{"formula": "surface-hydroxylated bixbyite-structured In2O3(111) bearing 3.4 bridge-bonded OH per nm²", "case": "F atom (in F5W; bonded to W; F-W 1.89 Å) of the adsorbed product of the step O-H* + WF6 → O-WF5* + HF, surface coverage 0.56 nm⁻²", "xc": "HSE06 ΔSCF on r2SCAN+rVV10 geometries", "remark": "its lab check passed, but had no case like this; the product may have lower forms; less sure, as electrons probably drifted into a level that the hole pulls down", "F 1s binding energy (referenced to the vacuum level of the adsorbate-free surface, calibrated to one measured line) [eV]": 689.67}
{"formula": "non-crystalline InGaZnO4 carrying 6.9 OH per nm² of surface", "case": "F atom (in F4HMoO; bonded to Mo; accepting an H bond from O; one of 4 alike) of the adsorbed product of the step O-MoF5* + H2O → O-MoF4(OH)* + HF (earlier: MoF6 binds at O-H and loses F as HF), surface coverage 0.86 nm⁻²", "xc": "r2SCAN ΔSCF on r2SCAN+rVV10 geometries", "remark": "its lab check passed, but had no case like this; one small patch, and a learned potential made the glass; the surface is metastable, as it has a lower form; the product may have lower forms", "F 1s binding energy (referenced to the vacuum level of the adsorbate-free surface, calibrated to one measured line) [eV]": 689.47}
{"formula": "hydroxylated wurtzite ZnO(10-10) (OH_t 3.0 nm⁻², OH_br 3.0 nm⁻², H2O 3.0 nm⁻²)", "case": "F atom (in F5W; bonded to W) of the adsorbed product of the step O-H* + WF6 → O-WF5* + HF, surface coverage 0.75 nm⁻²", "xc": "r2SCAN ΔSCF on r2SCAN+rVV10 geometries", "remark": "its lab check passed, but had no case like this; the product may have lower forms; less sure, as electrons probably drifted into a level that the hole pulls down", "F 1s binding energy (referenced to the vacuum level of the adsorbate-free surface, calibrated to one measured line) [eV]": 689.79}
{"formula": "pristine Ta(110)", "case": "F atom (in F3Si; bonded to Si) of reacted SiF4 (split into F3Si (on Ta) and F (on Ta)), surface coverage 0.81 nm⁻²", "xc": "r2SCAN ΔSCF on r2SCAN+rVV10 geometries", "remark": "its lab check passed, but had no case like this; other products may be lower", "F 1s binding energy (referenced to the Fermi level, calibrated to one measured line) [eV]": 685.92}
{"formula": "HfO2 (amorphous, 6.7 surface F per nm²)", "case": "F atom (bonded to C, and to Hf of the surface) of intact adsorbed CHF3, surface coverage 0.84 nm⁻²", "xc": "r2SCAN ΔSCF on r2SCAN+rVV10 geometries", "remark": "its lab check passed, but had no case like this; one small patch, and a learned potential made the glass; the surface is metastable, as it has a lower form", "F 1s binding energy (referenced to the vacuum level of the adsorbate-free surface, calibrated to one measured line) [eV]": 694.27}
{"formula": "F-covered AlN(0001) (3 F per 4 topmost Al)", "case": "surface F atom (bonded to Al, and to Si of the adsorbate; level with the adsorbate-free surface's top heavy atom) beside reacted SiH2Cl2 (split into ClH2Si (on Al and F) and Cl (on Al)), surface coverage 1.00 nm⁻²", "xc": "PBEsol ΔSCF on r2SCAN+rVV10 geometries", "remark": "its lab check passed, but had no case like this; the slab has an unscreened polarization field; the slab's own field lowers the top's lines by roughly 0.55 eV against the substrate's; other products may be lower", "F 1s binding energy (referenced to the vacuum level of the adsorbate-free surface, calibrated to one measured line) [eV]": 694.61}
{"formula": "bare β-Si3N4(0001)", "case": "F atom (bonded to Si of the surface) of reacted hexafluorobutadiene (split into C2F3 (on N and Si), C2F2 (on N and Si) and F (on Si)), coverage 0.67 per nm²", "xc": "r2SCAN ΔSCF on r2SCAN+rVV10 geometries", "remark": "its lab check passed, but had no case like this; the surface is metastable, as it has a lower form; other products may be lower", "F 1s binding energy (referenced to the vacuum level of the adsorbate-free surface, calibrated to one measured line) [eV]": 691.53}
{"formula": "Si2N2O/Si(001)", "case": "added F atom (bonded to 1 Si at 1.61 Å; 0.5 Å into the amorphous Si2N2O from the interface) at a Si dangling bond (backed by three Si) with added F (charge 0; 0.3 Å into the Si from the interface) in a stack", "xc": "r2SCAN ΔSCF on HSE06 geometries", "remark": "atoms' shifts narrowly missed their lab check; one small model of the interface", "Si-VBM-referenced F 1s binding energy Eb with single-line calibration to experiment [eV]": 685.44}
{"formula": "hydroxylated α-Al2O3(0001) surface with 15.3 bridging OH groups per nm²", "case": "F atom (in a molecule with no bond to the surface; bonded to Cl) of intact adsorbed ClF3, surface coverage 0.73 nm⁻²", "xc": "r2SCAN ΔSCF on r2SCAN+rVV10 geometries", "remark": "its lab check passed, but had no case like this; less sure, as electrons probably drifted into a level that the hole pulls down; a charge-transfer final state, so the main line may lie higher", "F 1s binding energy (referenced to the vacuum level of the adsorbate-free surface, calibrated to one measured line) [eV]": 689.59}
{"formula": "germanium (100) surface (2×1) whose dimers each carry one hydrogen atom and one OH group, with all the groups on the same side of the row", "case": "F atom (in ClF, which has no bond to the surface; bonded to Cl; accepting an H bond from O) of reacted ClF3 (split into ClF (with no bond to the surface) and 2 × F (on Ge)), surface coverage 0.78 nm⁻²", "xc": "PBEsol ΔSCF on r2SCAN+rVV10 geometries", "remark": "other products may be lower; less sure, as electrons probably drifted into a level that the hole pulls down; a charge-transfer final state, so the main line may lie higher", "F 1s binding energy (referenced to the vacuum level of the adsorbate-free surface, calibrated to one measured line) [eV]": 689.49}
{"formula": "amorphous SiO2 bearing 4.1 silicon-bound CH3 groups per square nanometer", "case": "F atom (bonded to Si of the surface) of adsorbed atomic F, surface coverage 0.69 nm⁻²", "xc": "PBEsol ΔSCF on r2SCAN+rVV10 geometries", "remark": "its lab check passed, but had no case like this; one small patch, and a learned potential made the glass; at best metastable, as a reacted form is lower", "F 1s binding energy (referenced to the vacuum level of the adsorbate-free surface, calibrated to one measured line) [eV]": 690.62}